Calculated properties

beta-Ga₂O₃ in C2/m, No. 12, In-for-Ga substitution, octahedral Ga site, neutral charge state by DFT (PBEsol) → on-site force constant of In along the softest direction 14.4 eV/Å², middle eigenvalue of the on-site force-constant matrix of In 20.9 eV/Å², on-site force constant of In along the stiffest direction 23.7 eV/Å²
zincite (ZnO), In-for-Zn substitution, defect charge of +1 by r2SCAN meta-GGA → on-site force constant of In along the softest direction 17.0 eV/Å², middle eigenvalue of the on-site force-constant matrix of In 19.8 eV/Å², on-site force constant of In along the stiffest direction 19.8 eV/Å²